{"compound": "Fe_2 cluster on the clean RuAl(110) surface", "system": "lowest flat-lying form", "method": "PBEsol", "remark": "its magnetic state differs between methods", "shortest Fe-Fe internuclear distance in the cluster [Å]": 2.98, "shortest adsorbate–Ru(surface) distance [Å]": 2.31, "net Bader charge of the cluster [e]": 0.11, "sum of the Hirshfeld spin moments of the cluster atoms [μB]": 0.0, "cluster adhesion energy referenced to the unrelaxed gas-phase cluster in its supported shape (positive means bound) [eV]": 8.16}
{"compound": "adsorbed Fe cluster of size n = 5 on Cu(111)", "system": "lowest heaped or upright form", "method": "r2SCAN+rVV10", "shortest Fe-Fe internuclear distance in the cluster [Å]": 2.29, "shortest adsorbate–Cu(surface) distance [Å]": 2.43, "net Bader charge of the cluster [e]": 0.82, "sum of the Hirshfeld spin moments of the cluster atoms [μB]": 15.7, "cluster adhesion energy referenced to the unrelaxed gas-phase cluster in its supported shape (positive means bound) [eV]": 7.73}